Simulation summary

Sc2Co (space group I4/mcm) / HSE12s / calculated band gap: 0.00 eV
orthorhombic ordered RbCl0.2I0.8 (space group Immm) / hybrid DFT (HSE06) / calculated band gap: 4.82 eV
trigonal ordered Cd0.75Zn0.25Se (space group P3m1) / GW (G0W0@HSE06) / calculated band gap: 1.88 eV
NaMnCl3 (space group R-3), -1.5% biaxial strain in the (11-20) plane / hybrid DFT (HSE06) / calculated band gap: 5.23 eV